DFT results

Task: estimate the rev-vdW-DF2 on r2SCAN+rVV10 geometries result for the reaction Si-O + H2S → Si-SH + H-O of one molecule with one Si-O bond in porous organosilicate glass (SiCOH) with a CH3:Si ratio of 2:3 (Si27C18O45H54 model) (one typical bond, r = 1.61 Å, θ(Si–O–Si) = 149°, nearest neighbors of attacked Si: 4 O, of leaving O: 2 Si) (remark: not checked against measurements; the glass is a bond-switching model).
Answer: reactant complex energy with respect to the isolated molecule and the empty glass -0.41 eV